Q: What does rev-vdW-DF2 give for Nb2I10 in the solid state (molecular crystal, SG P-1, 1 f.u./primitive cell)?
A: The mean Nb-I bond length is 2.774 Å and the shortest intermolecular I-I contact is 3.88 Å.